Simulation summary

We ran RPBE on Ru [Fm-3m] (under a constant hydrostatic pressure of 4 GPa, in tension along [100], other stresses relaxed, stress and strain counted from the hydrostatic state) and found that its tensile Cauchy stress σ at a strain of 1% is 3.15 GPa, its tensile Cauchy stress σ at a strain of 2.5% is 7.73 GPa and its tensile Cauchy stress σ at a strain of 5% is 15.6 GPa.